{"compound": "Fr1 In1 O2(110) surface", "space_group": "I-42d", "system": "6.7 Å thin film", "method": "HSE06", "calculated band gap Eg [eV]": 2.68}
{"compound": "Be1 Cd1 Se2(010) surface", "space_group": "Pmc21", "system": "7.0 Å thin film", "method": "r2SCAN+D3(BJ)", "calculated band gap Eg [eV]": 2.40}
{"compound": "Mg8SiSn3", "system": "(111) film, about 12 Å thick, with Cd for the outermost Mg", "method": "HSE06", "calculated band gap Eg [eV]": 0.28}
{"compound": "Sn2Se3Te", "space_group": "Pmn21", "system": "sheet, 1 layer", "method": "HSE12s", "calculated band gap Eg [eV]": 0.53}